When a nanosheet of As2 Bi1 Sb3 Se4 Te5 is calculated with LDA, the enthalpy of mixing from the two-dimensional end members Bi$_3$Sb$_3$Se$_4$Te$_5$ and As$_3$Sb$_3$Se$_4$Te$_5$ of the same structure type is 6.421 meV/atom.